Calculated properties

Q: What does HISS+SOC give for a Bi2F2OSr2Ti2(100) slab (space group I4/mmm) (4.1 Å thin film)?
A: The calculated minimum direct band gap is 0.660 eV.

Q: What does HSE03 give for an Au3In2Sn(010) slab (space group P21/m) (7.7 Å thin film)?
A: The WF is 3.94 eV.

Task: estimate the HSE12s result for a Pd5Pt(11-20) slab (space group P-6m2) (8.2 Å thin film) (remark: doubtful: it includes the strain energy of another functional's geometry).
Answer: surface energy per unit area 1.57 J/m2

Task: estimate the DFT (PBEsol) result for the (010) surface of Ga2AlP3 (space group Cc) (17.3 Å film).
Answer: surface energy per unit area 0.98 J/m2

Q: What does HSE06 hybrid DFT give for a Heusler Au2InTh(110) slab (12.5 Å thin film) (remark: doubtful: it includes the strain energy of another functional's geometry)?
A: The surface energy per unit area is 1.06 J/m2.

Task: estimate the PET-OMat-S (machine-learned potential) result for neutral antisite Mg on the Zr sublattice (next to 1 Mg, 12 Ni and 3 Zr) in MgNi8Zr3 (space group Cm) (relative to the pure elements, supercell of 36 atoms).
Answer: E_form 0.61 eV

Q: What does r²SCAN+D3(BJ) give for P replacing S in GaInSSe (space group C2/m) (substitution level 1/6)?
A: The a is 10.64 Å, the b lattice parameter is 3.880 Å, the c lattice constant is 10.02 Å, the average distance from the dopant site to its 3 nearest neighbors is 2.386 Å and the relative variation of the volume per atom is -0.105 %.

Q: What does DFT (PBEsol) give for Ag replacing Zn (site 2 of 3) in Ca5Zn3 (space group Fmmm) (substitution level 1/12)?
A: The ΔE_sub is -0.25 eV.

Task: estimate the r2SCAN meta-GGA result for Zr substituting for Sc in Sc2MoGa5 (space group I4mm) (1 in 8).
Answer: density of states N(E) averaged over approximately EF ± 0.4 eV 0.400 states/eV per atom

Task: estimate the r2SCAN meta-GGA result for a CuHf4Zn3(110) slab (space group P4/mmm) (9.1 Å thin film).
Answer: avg. NN distance rNN 2.770 Å, film thickness measured between the outermost atomic centers 7.023 Å and shortest interatomic distance d_min 2.637 Å

Task: estimate the rVV10 result for neutral interstitial I in I6NbV (space group P-31m) (relative to the pure elements, supercell of 24 atoms) (remark: doubtful).
Answer: E_form 2.38 eV

Task: estimate the PET-OMat-S (machine-learned potential) result for CsInBr3 (space group Fm-3m).
Answer: cell volume per atom 40.0 Å³/atom

Q: What does rVV10 give for Ti replacing Sc (site 2 of 2) in BiSbSc2Te6 (space group P1) (substitution level 1/6)?
A: The total spin magnetic moment of the cell is 1 μ_B and the largest local spin magnetic moment μ_spin is 0.817 μ_B.

Q: What does PBEsol+D3(BJ) give for a free-standing 2D crystal of BiS3Sb (space group C2/m) (thickness 1 layer)?
A: The calculated band gap Eg is 1.31 eV.

Q: What does DFT-LDA give for an AuGa2Pd2(100) slab (space group P4/mbm) (10.7 Å thin film) (remark: doubtful)?
A: The density of states N(E) averaged over approximately EF ± 0.2 eV is 0.471 states/eV per atom.

Task: estimate the DFT (PBEsol) result for a Hf4InRh(110) slab (space group P4/mmm) (6.8 Å thin film).
Answer: surface energy per unit area 1.91 J/m2